{"formula": "amorphous Sb16Te76Se8", "xc": "r2SCAN+rVV10", "remark": "a learned potential made the glass", "vibrational specific heat (harmonic, T = 500 K) [J/(g K)]": 0.201, "vibrational specific heat (harmonic, T = 600 K) [J/(g K)]": 0.202}
{"formula": "a-Si0.58B0.32P0.1O1.89", "xc": "r2SCAN+rVV10", "remark": "a learned potential made the glass; the cells have voids", "vibrational specific heat (harmonic, T = 100 K) [J/(g K)]": 0.285, "vibrational specific heat (harmonic, T = 150 K) [J/(g K)]": 0.434, "vibrational specific heat (harmonic, T = 200 K) [J/(g K)]": 0.562, "vibrational specific heat (harmonic, T = 250 K) [J/(g K)]": 0.673, "vibrational specific heat (harmonic, T = 300 K) [J/(g K)]": 0.768, "vibrational specific heat (harmonic, T = 400 K) [J/(g K)]": 0.918}
{"formula": "amorphous La oxynitride with 13% N", "xc": "r2SCAN+rVV10", "remark": "a learned potential made the glass", "vibrational specific heat (harmonic, T = 100 K) [J/(g K)]": 0.176, "vibrational specific heat (harmonic, T = 150 K) [J/(g K)]": 0.241, "vibrational specific heat (harmonic, T = 200 K) [J/(g K)]": 0.282, "vibrational specific heat (harmonic, T = 250 K) [J/(g K)]": 0.308, "vibrational specific heat (harmonic, T = 300 K) [J/(g K)]": 0.325, "vibrational specific heat (harmonic, T = 400 K) [J/(g K)]": 0.344}
{"formula": "amorphous Fe0.64B0.19Al0.17 alloy", "xc": "DFT (r2SCAN)", "remark": "a learned potential made the glass", "vibrational specific heat (harmonic, T = 500 K) [J/(g K)]": 0.552, "vibrational specific heat (harmonic, T = 600 K) [J/(g K)]": 0.563}
{"formula": "a-Si0.69B0.31O1.84", "xc": "r2SCAN+rVV10", "remark": "a learned potential made the glass", "vibrational specific heat (harmonic, T = 500 K) [J/(g K)]": 1.03, "vibrational specific heat (harmonic, T = 600 K) [J/(g K)]": 1.10}
{"formula": "a-Bi0.58W0.18Nb0.12Ta0.12O2.01", "xc": "r2SCAN+rVV10", "remark": "a learned potential made the glass", "vibrational specific heat (harmonic, T = 100 K) [J/(g K)]": 0.139, "vibrational specific heat (harmonic, T = 150 K) [J/(g K)]": 0.187, "vibrational specific heat (harmonic, T = 200 K) [J/(g K)]": 0.223, "vibrational specific heat (harmonic, T = 250 K) [J/(g K)]": 0.250, "vibrational specific heat (harmonic, T = 300 K) [J/(g K)]": 0.269, "vibrational specific heat (harmonic, T = 400 K) [J/(g K)]": 0.295}
{"formula": "a-Te-Ge (25 at.% Ge, balance Te)", "xc": "r2SCAN+rVV10", "remark": "a learned potential made the glass", "vibrational specific heat (harmonic, T = 500 K) [J/(g K)]": 0.217, "vibrational specific heat (harmonic, T = 600 K) [J/(g K)]": 0.218}
{"formula": "a-Al-N (50 at.% N, balance Al)", "xc": "r2SCAN+rVV10", "remark": "a learned potential made the glass", "vibrational specific heat (harmonic, T = 500 K) [J/(g K)]": 1.00, "vibrational specific heat (harmonic, T = 600 K) [J/(g K)]": 1.06}
{"formula": "amorphous silicon aluminum oxynitride (Si0.53Al0.47O0.938N0.551)", "xc": "r2SCAN+rVV10", "remark": "a learned potential made the glass", "vibrational specific heat (harmonic, T = 100 K) [J/(g K)]": 0.208, "vibrational specific heat (harmonic, T = 150 K) [J/(g K)]": 0.371, "vibrational specific heat (harmonic, T = 200 K) [J/(g K)]": 0.516, "vibrational specific heat (harmonic, T = 250 K) [J/(g K)]": 0.639, "vibrational specific heat (harmonic, T = 300 K) [J/(g K)]": 0.740, "vibrational specific heat (harmonic, T = 400 K) [J/(g K)]": 0.889}
{"formula": "amorphous silicon boron oxynitride (Si0.77B0.23O0.313N1.048)", "xc": "r2SCAN+rVV10", "remark": "a learned potential made the glass", "vibrational specific heat (harmonic, T = 100 K) [J/(g K)]": 0.178, "vibrational specific heat (harmonic, T = 150 K) [J/(g K)]": 0.331, "vibrational specific heat (harmonic, T = 200 K) [J/(g K)]": 0.476, "vibrational specific heat (harmonic, T = 250 K) [J/(g K)]": 0.605, "vibrational specific heat (harmonic, T = 300 K) [J/(g K)]": 0.717, "vibrational specific heat (harmonic, T = 400 K) [J/(g K)]": 0.889}
{"formula": "a-ZnInOx (Zn:In = 62:38)", "xc": "r2SCAN+rVV10", "remark": "a learned potential made the glass", "vibrational specific heat (harmonic, T = 100 K) [J/(g K)]": 0.203, "vibrational specific heat (harmonic, T = 150 K) [J/(g K)]": 0.287, "vibrational specific heat (harmonic, T = 200 K) [J/(g K)]": 0.351, "vibrational specific heat (harmonic, T = 250 K) [J/(g K)]": 0.395, "vibrational specific heat (harmonic, T = 300 K) [J/(g K)]": 0.427, "vibrational specific heat (harmonic, T = 400 K) [J/(g K)]": 0.465}
{"formula": "a-Si0.79Ti0.16Mg0.05Ox", "xc": "r2SCAN+rVV10", "remark": "a learned potential made the glass", "vibrational specific heat (harmonic, T = 500 K) [J/(g K)]": 0.941, "vibrational specific heat (harmonic, T = 600 K) [J/(g K)]": 1.00}
{"formula": "amorphous Si69Ca31 oxynitride with 45% N", "xc": "r2SCAN+rVV10", "remark": "a learned potential made the glass", "vibrational specific heat (harmonic, T = 500 K) [J/(g K)]": 0.914, "vibrational specific heat (harmonic, T = 600 K) [J/(g K)]": 0.968}
{"formula": "amorphous Co60Ti19B14Si7", "xc": "DFT (r2SCAN)", "remark": "a learned potential made the glass", "vibrational specific heat (harmonic, T = 100 K) [J/(g K)]": 0.233, "vibrational specific heat (harmonic, T = 150 K) [J/(g K)]": 0.333, "vibrational specific heat (harmonic, T = 200 K) [J/(g K)]": 0.391, "vibrational specific heat (harmonic, T = 250 K) [J/(g K)]": 0.428, "vibrational specific heat (harmonic, T = 300 K) [J/(g K)]": 0.451, "vibrational specific heat (harmonic, T = 400 K) [J/(g K)]": 0.478}
{"formula": "a-Se0.68S0.27P0.05", "xc": "r2SCAN+rVV10", "remark": "a learned potential made the glass", "vibrational specific heat (harmonic, T = 100 K) [J/(g K)]": 0.255, "vibrational specific heat (harmonic, T = 150 K) [J/(g K)]": 0.305, "vibrational specific heat (harmonic, T = 200 K) [J/(g K)]": 0.334, "vibrational specific heat (harmonic, T = 250 K) [J/(g K)]": 0.351, "vibrational specific heat (harmonic, T = 300 K) [J/(g K)]": 0.361, "vibrational specific heat (harmonic, T = 400 K) [J/(g K)]": 0.373}
{"formula": "a-Te0.38Ge0.31Sb0.23As0.08", "xc": "r2SCAN+rVV10", "remark": "a learned potential made the glass", "vibrational specific heat (harmonic, T = 500 K) [J/(g K)]": 0.235, "vibrational specific heat (harmonic, T = 600 K) [J/(g K)]": 0.235}
{"formula": "amorphous Ni61Pt22B17", "xc": "DFT (r2SCAN)", "remark": "a learned potential made the glass", "vibrational specific heat (harmonic, T = 100 K) [J/(g K)]": 0.163, "vibrational specific heat (harmonic, T = 150 K) [J/(g K)]": 0.215, "vibrational specific heat (harmonic, T = 200 K) [J/(g K)]": 0.244, "vibrational specific heat (harmonic, T = 250 K) [J/(g K)]": 0.262, "vibrational specific heat (harmonic, T = 300 K) [J/(g K)]": 0.274, "vibrational specific heat (harmonic, T = 400 K) [J/(g K)]": 0.288}
{"formula": "a-S0.51Ge0.23As0.2In0.06", "xc": "r2SCAN+rVV10", "remark": "a learned potential made the glass", "vibrational specific heat (harmonic, T = 100 K) [J/(g K)]": 0.254, "vibrational specific heat (harmonic, T = 150 K) [J/(g K)]": 0.328, "vibrational specific heat (harmonic, T = 200 K) [J/(g K)]": 0.371, "vibrational specific heat (harmonic, T = 250 K) [J/(g K)]": 0.396, "vibrational specific heat (harmonic, T = 300 K) [J/(g K)]": 0.412, "vibrational specific heat (harmonic, T = 400 K) [J/(g K)]": 0.429}
{"formula": "a-B0.58Na0.18Si0.18Zn0.06O1.38", "xc": "r2SCAN+rVV10", "remark": "a learned potential made the glass", "vibrational specific heat (harmonic, T = 100 K) [J/(g K)]": 0.343, "vibrational specific heat (harmonic, T = 150 K) [J/(g K)]": 0.492, "vibrational specific heat (harmonic, T = 200 K) [J/(g K)]": 0.619, "vibrational specific heat (harmonic, T = 250 K) [J/(g K)]": 0.729, "vibrational specific heat (harmonic, T = 300 K) [J/(g K)]": 0.823, "vibrational specific heat (harmonic, T = 400 K) [J/(g K)]": 0.973}
{"formula": "a-As0.43Se0.39Sb0.18", "xc": "r2SCAN+rVV10", "remark": "a learned potential made the glass", "vibrational specific heat (harmonic, T = 500 K) [J/(g K)]": 0.289, "vibrational specific heat (harmonic, T = 600 K) [J/(g K)]": 0.290}
{"formula": "a-Te0.38Se0.35Ge0.27", "xc": "r2SCAN+rVV10", "remark": "a learned potential made the glass", "vibrational specific heat (harmonic, T = 100 K) [J/(g K)]": 0.192, "vibrational specific heat (harmonic, T = 150 K) [J/(g K)]": 0.222, "vibrational specific heat (harmonic, T = 200 K) [J/(g K)]": 0.237, "vibrational specific heat (harmonic, T = 250 K) [J/(g K)]": 0.245, "vibrational specific heat (harmonic, T = 300 K) [J/(g K)]": 0.249, "vibrational specific heat (harmonic, T = 400 K) [J/(g K)]": 0.254}
{"formula": "amorphous Si18Te82", "xc": "r2SCAN+rVV10", "remark": "a learned potential made the glass", "vibrational specific heat (harmonic, T = 500 K) [J/(g K)]": 0.223, "vibrational specific heat (harmonic, T = 600 K) [J/(g K)]": 0.224}
{"formula": "amorphous silicon aluminum zirconium boron oxynitride (Si0.61Al0.15Zr0.13B0.11O0.84N0.687)", "xc": "r2SCAN+rVV10", "remark": "a learned potential made the glass", "vibrational specific heat (harmonic, T = 100 K) [J/(g K)]": 0.200, "vibrational specific heat (harmonic, T = 150 K) [J/(g K)]": 0.339, "vibrational specific heat (harmonic, T = 200 K) [J/(g K)]": 0.462, "vibrational specific heat (harmonic, T = 250 K) [J/(g K)]": 0.566, "vibrational specific heat (harmonic, T = 300 K) [J/(g K)]": 0.653, "vibrational specific heat (harmonic, T = 400 K) [J/(g K)]": 0.783}
{"formula": "amorphous C76H14B10 at 1.926 g/cm³", "xc": "r2SCAN+rVV10", "remark": "a learned potential made the glass", "vibrational specific heat (harmonic, T = 100 K) [J/(g K)]": 0.173, "vibrational specific heat (harmonic, T = 150 K) [J/(g K)]": 0.334, "vibrational specific heat (harmonic, T = 200 K) [J/(g K)]": 0.511, "vibrational specific heat (harmonic, T = 250 K) [J/(g K)]": 0.691, "vibrational specific heat (harmonic, T = 300 K) [J/(g K)]": 0.864, "vibrational specific heat (harmonic, T = 400 K) [J/(g K)]": 1.17}
{"formula": "a-C-Si-N (26 at.% Si and 13 at.% N, balance C, 2.732 g/cm3)", "xc": "r2SCAN+rVV10", "remark": "a learned potential made the glass", "vibrational specific heat (harmonic, T = 500 K) [J/(g K)]": 1.07, "vibrational specific heat (harmonic, T = 600 K) [J/(g K)]": 1.18}
{"formula": "amorphous Zr47Al31Hf11Y11 oxynitride with 12% N", "xc": "r2SCAN+rVV10", "remark": "a learned potential made the glass", "vibrational specific heat (harmonic, T = 100 K) [J/(g K)]": 0.168, "vibrational specific heat (harmonic, T = 150 K) [J/(g K)]": 0.267, "vibrational specific heat (harmonic, T = 200 K) [J/(g K)]": 0.349, "vibrational specific heat (harmonic, T = 250 K) [J/(g K)]": 0.410, "vibrational specific heat (harmonic, T = 300 K) [J/(g K)]": 0.456, "vibrational specific heat (harmonic, T = 400 K) [J/(g K)]": 0.516}
{"formula": "a-Si-N (36 at.% N, balance Si, 2.281 g/cm3)", "xc": "r2SCAN+rVV10", "remark": "a learned potential made the glass", "vibrational specific heat (harmonic, T = 100 K) [J/(g K)]": 0.228, "vibrational specific heat (harmonic, T = 150 K) [J/(g K)]": 0.394, "vibrational specific heat (harmonic, T = 200 K) [J/(g K)]": 0.530, "vibrational specific heat (harmonic, T = 250 K) [J/(g K)]": 0.639, "vibrational specific heat (harmonic, T = 300 K) [J/(g K)]": 0.724, "vibrational specific heat (harmonic, T = 400 K) [J/(g K)]": 0.840}
{"formula": "amorphous Sb36Se64", "xc": "r2SCAN+rVV10", "remark": "a learned potential made the glass", "vibrational specific heat (harmonic, T = 500 K) [J/(g K)]": 0.261, "vibrational specific heat (harmonic, T = 600 K) [J/(g K)]": 0.262}
{"formula": "Si-Sr-Al-O-N glass (cation ratio Si:Sr:Al = 70:24:6, N/(N+O) = 0.68)", "xc": "r2SCAN+rVV10", "remark": "a learned potential made the glass", "vibrational specific heat (harmonic, T = 100 K) [J/(g K)]": 0.202, "vibrational specific heat (harmonic, T = 150 K) [J/(g K)]": 0.319, "vibrational specific heat (harmonic, T = 200 K) [J/(g K)]": 0.421, "vibrational specific heat (harmonic, T = 250 K) [J/(g K)]": 0.508, "vibrational specific heat (harmonic, T = 300 K) [J/(g K)]": 0.579, "vibrational specific heat (harmonic, T = 400 K) [J/(g K)]": 0.685}
{"formula": "a-Al0.8Mg0.14Sr0.06Ox", "xc": "r2SCAN+rVV10", "remark": "a learned potential made the glass", "vibrational specific heat (harmonic, T = 100 K) [J/(g K)]": 0.235, "vibrational specific heat (harmonic, T = 150 K) [J/(g K)]": 0.400, "vibrational specific heat (harmonic, T = 200 K) [J/(g K)]": 0.544, "vibrational specific heat (harmonic, T = 250 K) [J/(g K)]": 0.662, "vibrational specific heat (harmonic, T = 300 K) [J/(g K)]": 0.755, "vibrational specific heat (harmonic, T = 400 K) [J/(g K)]": 0.881}
{"formula": "a-Te0.86As0.07Sb0.07", "xc": "r2SCAN+rVV10", "remark": "a learned potential made the glass", "vibrational specific heat (harmonic, T = 100 K) [J/(g K)]": 0.172, "vibrational specific heat (harmonic, T = 150 K) [J/(g K)]": 0.187, "vibrational specific heat (harmonic, T = 200 K) [J/(g K)]": 0.193, "vibrational specific heat (harmonic, T = 250 K) [J/(g K)]": 0.196, "vibrational specific heat (harmonic, T = 300 K) [J/(g K)]": 0.198, "vibrational specific heat (harmonic, T = 400 K) [J/(g K)]": 0.200}
{"formula": "a-Hf0.65Nb0.35O2.17", "xc": "r2SCAN+rVV10", "remark": "a learned potential made the glass", "vibrational specific heat (harmonic, T = 500 K) [J/(g K)]": 0.383, "vibrational specific heat (harmonic, T = 600 K) [J/(g K)]": 0.396}